* Σ29 (520)[001] symmetric tilt grain boundary in fcc Au: r²SCAN + Landauer transport (remark: this method missed its lab check) ASR (area-specific resistance) 0.256 fΩ m², ⟨R⟩, average electron reflection probability 18.6 %, area-normalised Landauer conductance, G/A 0.7261 ×10¹⁵ S/m²
* Σ99 (771)[1-10] symmetric tilt grain boundary in fcc Ir: LAK + Landauer transport (remark: the same calculation in r2SCAN missed its lab check) ASR (area-specific resistance) 0.444 fΩ m², ⟨R⟩, average electron reflection probability 46.7 %, area-normalised Landauer conductance, G/A 1.051 ×10¹⁵ S/m²
* Σ5 (310)[001] symmetric tilt grain boundary in rock-salt ZrN: PBEsol + Landauer transport (remark: the same calculation in r2SCAN missed its lab check on pure metals' clean boundaries) ASR (area-specific resistance) 1.28 fΩ m², ⟨R⟩, average electron reflection probability 58.2 %, area-normalised Landauer conductance, G/A 0.4538 ×10¹⁵ S/m²
* the bcc W(110) / 7 atomic planes of N-terminated rock-salt TaN(111) / bcc W(110) junction, listed from the bottom up, matched at 6:5:6 surface cells, strained by up to 1.3%, each crystal's close-packed rows turned from the last one's by 19° then 19°: r²SCAN + Landauer transport (remark: this method missed its lab check on sharp joins of pure metals; an idealized interface; a lower structure may exist) ASR (area-specific resistance) 3.94 fΩ m², ⟨R⟩, average electron reflection probability 76.4 %, area-normalised Landauer conductance, G/A 0.1938 ×10¹⁵ S/m²
* bcc Mo(110) / Ti-terminated Mn5Si3-type Ti5Si3(10-10) junction, listed from the bottom up, matched at 11:2 surface cells, strained by up to 1.1%, each crystal's close-packed rows turned from the last one's by 8°: r²SCAN + Landauer transport (remark: this method missed its lab check on sharp joins of pure metals; an idealized interface) ASR (area-specific resistance) 3.14 fΩ m², mean electron reflectance for upward incidence from the lower Mo 83.8 %, average electron reflection probability on incidence from the upper Ti5Si3 33.8 %, area-normalised Landauer conductance, G/A 0.1875 ×10¹⁵ S/m²
* the (20-23) twin boundary in WC-type TaN: LAK + Landauer transport (remark: the same calculation in r2SCAN missed its lab check on pure metals' clean boundaries; a lower structure may exist; sensitive to the cell, as the crystal has few channels) ASR (area-specific resistance) 86.6 fΩ m², ⟨R⟩, average electron reflection probability 66.3 %, area-normalised Landauer conductance, G/A 0.007653 ×10¹⁵ S/m²
* Σ19 (532)[-111] symmetric tilt grain boundary in fcc Al: PBEsol + Landauer transport (remark: the same calculation in r2SCAN missed its lab check) ASR (area-specific resistance) 0.313 fΩ m², ⟨R⟩, average electron reflection probability 31.8 %, area-normalised Landauer conductance, G/A 1.015 ×10¹⁵ S/m²
* asymmetric 40.5° grain boundary (5 -14 3)/(-5 -13 6) (Σ23) in bcc W: LAK + Landauer transport (remark: the same calculation in r2SCAN missed its lab check) ASR (area-specific resistance) 1.82 fΩ m², average reflection probability R for electrons incident from the (5 -14 3) grain 58.0 %, average reflection probability R for electrons incident from the (-5 -13 6) grain 56.9 %, area-normalised Landauer conductance, G/A 0.3165 ×10¹⁵ S/m²
* the asymmetric 44.4° grain boundary (1 -11 5)/(-1 -1 1) (Σ21) in fcc Cu: PBEsol + Landauer transport (remark: the same calculation in r2SCAN missed its lab check) ASR (area-specific resistance) 0.205 fΩ m², average reflection probability R for electrons incident from the (1 -11 5) grain 20.4 %, average reflection probability R for electrons incident from the (-1 -1 1) grain 17.4 %, area-normalised Landauer conductance, G/A 0.9199 ×10¹⁵ S/m²
* 24° (-2 -8 10 5)/(-11 5 6 3) asymmetric GB in hcp Ru: LAK + Landauer transport (remark: the same calculation in r2SCAN missed its lab check) ASR (area-specific resistance) 0.768 fΩ m², average reflection probability R for electrons incident from the (-2 -8 10 5) grain 53.9 %, average reflection probability R for electrons incident from the (-11 5 6 3) grain 54.0 %, area-normalised Landauer conductance, G/A 0.7032 ×10¹⁵ S/m²
* Ni-rich antiphase boundary on (1 1 1) with displacement vector 1/2[1 0 0] in fluorite NiSi2: r²SCAN + Landauer transport (remark: this method missed its lab check on pure metals' clean boundaries) ASR (area-specific resistance) 0.494 fΩ m², ⟨R⟩, average electron reflection probability 22.1 %, area-normalised Landauer conductance, G/A 0.4470 ×10¹⁵ S/m²
* asymmetric 68° grain boundary (6 1 -13)/(-6 5 -7) in D022 Al3Ti: r²SCAN + Landauer transport (remark: this method missed its lab check on pure metals' clean boundaries) ASR (area-specific resistance) 2.40 fΩ m², average reflection probability R for electrons incident from the (6 1 -13) grain 56.5 %, average reflection probability R for electrons incident from the (-6 5 -7) grain 54.7 %, area-normalised Landauer conductance, G/A 0.2317 ×10¹⁵ S/m²
* Σ7 (21-30)[0001] symmetric tilt grain boundary in hcp Os: PBEsol + Landauer transport (remark: the same calculation in r2SCAN missed its lab check) ASR (area-specific resistance) 1.47 fΩ m², ⟨R⟩, average electron reflection probability 63.3 %, area-normalised Landauer conductance, G/A 0.4313 ×10¹⁵ S/m²
* extrinsic stacking fault on (1 1 1) with displacement vector 1/6[1 1 -2] on each of two planes in fcc Rh: r²SCAN + Landauer transport (remark: this method missed its lab check) ASR (area-specific resistance) 0.0678 fΩ m², ⟨R⟩, average electron reflection probability 13.0 %, area-normalised Landauer conductance, G/A 1.924 ×10¹⁵ S/m²
* the Σ9 (111)/(-1-15)[1-10] asymmetric tilt grain boundary in rock-salt TiC: LAK + Landauer transport (remark: the same calculation in r2SCAN missed its lab check on pure metals' clean boundaries) ASR (area-specific resistance) 18.9 fΩ m², average reflection probability R for electrons incident from the (111) grain 86.5 %, average reflection probability R for electrons incident from the (-1-15) grain 85.7 %, area-normalised Landauer conductance, G/A 0.04550 ×10¹⁵ S/m²
* (-1 -2 1)//(-3 -2 5) asymmetric boundary (94°) in FeB-structured TiSi: r²SCAN + Landauer transport (remark: this method missed its lab check on pure metals' clean boundaries) ASR (area-specific resistance) 6.22 fΩ m², average reflection probability R for electrons incident from the (-1 -2 1) grain 60.1 %, average reflection probability R for electrons incident from the (-3 -2 5) grain 59.7 %, area-normalised Landauer conductance, G/A 0.09636 ×10¹⁵ S/m²